With PBE0, we obtain for rhombohedral Li₂SbNbO₆ (#148) a calculated direct band gap of 5.695 eV.

Calculations on tetragonal Hg₄S₃Te (#121) (Fmm2 ordering) with DFT-PBEsol yield a ρ_calc of 7.724 g cm⁻³, an average nearest-neighbor distance of 2.584 Å, a unit cell dimension a of 6.049 Å and a c-axis lattice parameter of 24.12 Å.

Calculations on monoclinic WTiMo₂Te₈ (#6) (+4.5% (010) biaxial strain) with PBE+D3(BJ) yield an electronic DOS in a window of about ±0.4 eV centered on the Fermi energy of 0.488 states/eV per atom, an E(ε) − E(0) of 27.07 meV atom⁻¹ and an average of the two in-plane principal stresses (tension taken as positive) of 3.578 GPa.

Calculations on orthorhombic MgAl₂HfO₆ (#44) with SevenNet-l3i5 (machine-learned potential) (remark: without LO-TO splitting) yield a highest optical phonon frequency at Γ of 725 cm^-1.

Calculations on Hf2SSe2Te (P3m1) (P3m1 order with 30% unlike pairs) with SCAN (remark: doubtful: it includes the strain energy of another functional's geometry) yield an E_form of -1.39 eV per atom.

Calculations on cubic perovskite CsPbCl₃ with DFT (LDA) yield an E_form of -1.66 eV per atom.

Calculations on Cr2PAs (P-6m2) with PET-OMat-S (machine-learned potential) yield a lowest optical-branch frequency at the BZ center (negative for an imaginary mode) of 190.5 cm^-1.

With DFT-r2SCAN, we obtain for rhombohedral B₅P₃As₂ (#160) (+1% (0001) biaxial strain) an electron band mass of 0.32 mₑ.

Calculations on rhombohedral Li₃Fe₃PtO₈ (#166) with PET-OMat-S (machine-learned potential) (remark: not the ground state) yield a Hill shear modulus of 47.27 GPa, a modulus of elasticity (Hill average) of 122.6 GPa, an elastic modulus C11 of 246.2 GPa, an elastic modulus C12 of 80.13 GPa, an elastic modulus C13 of 41.22 GPa and an elastic modulus C33 of 138.3 GPa.

With DFT-PBEsol, we obtain for monoclinic V₂SeS (#12) (uniaxial strain ε = -2.25% along [010]) a volume of 13.9 Å³/atom.

Calculations on orthorhombic TaPtSi₄ (#38) with DFT-PBEsol yield an electronic DOS in a window of about ±0.2 eV centered on the Fermi energy of 0.446 states/eV per atom.

Calculations on monoclinic PbGe₄Si₇ (#8) with SevenNet-0 (machine-learned potential) yield a Hill shear modulus of 23.91 GPa, a modulus of elasticity (Hill average) of 63.57 GPa, a ν (Hill average) of 0.329, an aggregate compressional wave velocity VP of 4.761 km s⁻¹, an isotropic aggregate VS of 2.402 km s⁻¹ and a Debye temperature (elastic) of 281.2 K.